When an unsupported (100) nanosheet comprising 8 cationic layers of t-HfO₂ (P42/nmc) (-3% biaxially strained bare slab, indexed to a 3.6 × 3.6 × 5.2 Å cell) is calculated with r2SCAN+rVV10 (remark: not checked against measurements; the film left that phase as it relaxed, and what it became depends on the search), the excess normal force per unit width per face along the 5.00 Å cell edge (positive in tension) is 4.66 N/m, the excess stress per surface transverse to the 5.00 Å cell edge (positive values tensile) is 17.73 N/m and the per-face excess shear stress magnitude along the 5.00 Å cell vector is 0.01 N/m.